First-principles data

Calculations on the recoil ejection of Hf from the surface of clean monoclinic HfO₂(1̄11) surface (kick 50° from the outward normal at a random open azimuth to the Hf atom, which has 6 Hf-O bonds to the surface and lies 0.91 Å below the highest atom, 1.31 nm² cell at 0 K, one trajectory after a recoil of 37.87 eV, the departing fragment being the kicked atoms with any ligands that hung on them, less any that have broken away) with r2SCAN molecular dynamics yield a sum of the atomic-sphere magnetic moments of the departing fragment at 12.81 fs of 0.00 μB, a sum of the atomic-sphere magnetic moments of the departing fragment at 25.45 fs of 0.00 μB, a sum of the atomic-sphere magnetic moments of the departing fragment at 39.56 fs of 0.34 μB, a sum of the atomic-sphere magnetic moments of the departing fragment at 55.5 fs of 0.39 μB, a sum of the atomic-sphere magnetic moments of the departing fragment at 73.73 fs of 0.37 μB and a sum of the atomic-sphere magnetic moments of the departing fragment at 91.53 fs of 0.41 μB.